First-principles data

[DFT (PBEsol)] Al5AuPtSr (space group Imm2, #44): B_0 = 89 GPa
[DFT (r2SCAN)] Ga2AlAgBa (space group C2, #5): density of states within about 0.4 eV of the Fermi energy = 0.384 states/eV per atom
[rMGGAC] SnInAu (space group F-43m, #216) (remark: doubtful): density of states within about 0.4 eV of the Fermi energy = 0.359 states/eV per atom
[MGGAC] Li3Ta2NbCo3Al3 (space group Imm2) (remark: doubtful): hole effective mass (harmonic mean over directions) = 0.410 m_0
[DFT (r2SCAN)] Al2NbTa2 (100) (space group P4/mbm, #127), 13.9 Å slab: surface energy γ = 2.78 J m-2
[hybrid DFT (HSE06)] InRhZrMg (space group F-43m, #216), neutral Mg antisite on the Zr site, 32-atom simulation cell: theoretical energy gap between occupied and unoccupied states = 0.000 eV, highest spin moment of any atom = 0.121 μB
[r2SCAN+SOC] Sn7ZrPt8 (space group P-6m2, #187), long dopant–dopant distance: density of states within about 0.4 eV of the Fermi energy = 0.408 states/eV per atom
[hybrid DFT (HSE06)] Nb3TiZr2N6 (space group P3m1, #156), neutral Ti antisite on the Nb site (site 2 of 3), 48-atom simulation cell: density of states within about 0.4 eV of the Fermi energy = 0.285 states/eV per atom
[BEEF-vdW] scrutinyite-type tin dioxide (110), 11.0 Å slab (remark: doubtful: it includes the strain energy of another functional's geometry): surface energy γ = 1.38 J m-2
[hybrid DFT (HSE06)] Na2Li2NpO5 (space group Cm), (010) surface, 4.5 Å film: highest spin moment of any atom = 0.973 μB
[MACE-MPA-0 (machine-learned potential)] Al4Ni3Ru3Nb2 (space group P1, #1), neutral Al vacancy (next to 5 Al, 1 Nb, 4 Ni and 4 Ru), vs. pure elements, 36 atoms/cell: defect formation enthalpy ΔH_f = 2.71 eV
[mBEEF] Ta3HfSb4 (space group R3, #146): theoretical energy gap = 0.00 eV
[hybrid DFT (HSE06)] cubic perovskite BaMoO3 (space group Pm-3m), Ca substituting for Mo, 1 in 8: density of states within about 0.4 eV of the Fermi energy = 0.276 states/eV per atom
[hybrid DFT (HSE06)] Mg5In (space group Amm2), (100) surface, 6.5 Å film: theoretical energy gap = 0.00 eV
[DFT (r2SCAN)] Sc3Zr5Si (space group Fmm2, #42): density ρ = 5.204 g/cm^3, mean nearest-neighbor separation = 3.028 Å, a-axis length = 4.203 Å, cell parameter along the b axis = 13.64 Å, cell length c = 13.78 Å, average distance from Sc to its 12 nearest neighbors = 3.173 Å
[hybrid DFT (HSE06)] Sc2ZrTi3Nb2C8 (space group C2/m): heat of formation = -0.82 eV per atom
[DFT (r2SCAN)] Ir2TaMg (space group P4/mmm, #123), neutral Ta vacancy, 32-atom simulation cell: density of states within about 0.4 eV of the Fermi energy = 0.392 states/eV per atom
[DFT (r2SCAN)] Ti3Se4 (space group P63/m): density of states within about 0.4 eV of the Fermi energy = 0.595 states/eV per atom
[DFT-LDA] rock-salt CaO (space group Fm-3m), Ge substituting for O, 1 in 27: total spin moment per cell = 2 μB, highest spin moment of any atom = 1.329 μB
[BEEF-vdW] SrInP, (100) film, about 7 Å thick (on the ordered crystal's own axes) (remark: doubtful): density of states within about 0.2 eV of the Fermi energy = 0.415 states/eV per atom
[rev-vdW-DF2] Pt2SSe2Te (space group P21, #4), two-dimensional crystal, 3 layers thick: theoretical energy gap = 0.61 eV
[DFT-LDA] In3S4 (space group Fd-3m, #227), Ni at the In position (4-fold site), doped with 8.33% nickel: density of states within about 0.4 eV of the Fermi energy = 0.187 states/eV per atom
[DFT (PBEsol)] Co8Pt (space group I4/mmm, #139): theoretical energy gap = 0.00 eV
[DFT (r2SCAN)] YWN3 (space group Ama2), (100) surface, 7.5 Å film: VBM depth below vacuum = 4.63 eV
[hybrid DFT (HSE06)] NiPtFe (space group C2, #5) (remark: doubtful: it includes the strain energy of another functional's geometry): heat of formation = -0.39 eV per atom
[DFT (r2SCAN)] wolframite-type nickel tungstate, Sb at the W position, 1 of 4 replaced (remark: not the ground state): a-axis length = 4.557 Å, cell parameter along the b axis = 5.629 Å, cell length c = 4.929 Å, average distance from the dopant site to its 6 nearest neighbors = 2.001 Å, relative change in mean atomic volume = -0.598 %
[vdW-DF3-opt2] In2Sc2YN5 (110) (space group I4/mmm, #139), 9.3 Å slab (remark: doubtful: it includes the strain energy of another functional's geometry): surface energy γ = 1.09 J m-2
[DFT (PBEsol)] ScGaN2 (space group C2/m): mean atomic volume = 10.4 Å3/atom
[DFT-LDA] AlGa3La (space group I4mm, #107) (remark: doubtful: it includes the strain energy of another functional's geometry): heat of formation = -0.48 eV per atom
[AM05] niobium pentoxide (space group C2/m, #12), Pt at the Nb position, 1 of 8 replaced: theoretical energy gap between occupied and unoccupied states = 0.541 eV
[DFT (PBEsol)] Cu8CaAs4 (space group I4/m, #87): mean atomic volume = 15.1 Å3/atom
[hybrid DFT (HSE06)] NbYAsO (space group P4/nmm, #129), neutral Y antisite on the Nb site, vs. pure elements, 32 atoms/cell (remark: doubtful: it includes the strain energy of another functional's geometry): defect formation enthalpy ΔH_f = 0.65 eV